Calculations on Mn5Ge in R32 with WC (remark: not the ground state) yield a total magnetic moment per atom of 0.28 μ_B/atom.
With DFT (r2SCAN), we obtain for Mn4HgGaC2 in P-6m2 (spins alternating (11-20) planes) a total magnetic moment per atom of 0.00 μ_B/atom.
Calculations on FeTi2Ga2 in P4/mbm with MS-PBEl yield a total magnetic moment per atom of 0.21 μ_B/atom.
With r²SCAN+SOC, we obtain for Fe3GaCd2 in P4/mmm a total magnetic moment per atom of 1.32 μ_B/atom.
Calculations on VSe in P6_3/mmc (uniaxial [1-100] strain of +0.8%) with DFT (r2SCAN) (remark: not the ground state) yield a total magnetic moment per atom of 1.50 μ_B/atom.
Calculations on Co5Pd in P4/mmm with SCAN yield a total magnetic moment per atom of 1.57 μ_B/atom.
Calculations on Ca2CoZnO6 in C2/m (in the Ca2IrZnO6 lattice) with DFT (LDA) yield a total magnetic moment per atom of 0.30 μ_B/atom.
Calculations on NiAg2CuO4 in P2/m with MS0 yield a total magnetic moment per atom of 0.34 μ_B/atom.
Calculations on Ti4MnCu3 in P4/mmm with DFT (LDA) yield a total magnetic moment per atom of 0.00 μ_B/atom.
Calculations on CoNb2O6 in P4_2/mnm with hybrid DFT (HSE06) yield a total magnetic moment per atom of 0.33 μ_B/atom.
As measured, Co (fcc, Fm-3m) has a saturation moment per atom of 1.74 μB (saturation magnetization). With DFT (r2SCAN), we obtain for Co in Fm-3m (↑↑↓↓ spin order) a total magnetic moment per atom of 0.00 μ_B/atom.
With DFT (PBEsol), we obtain for FeSn2TaO8 in Immm (remark: not the ground state) a total magnetic moment per atom of 0.42 μ_B/atom.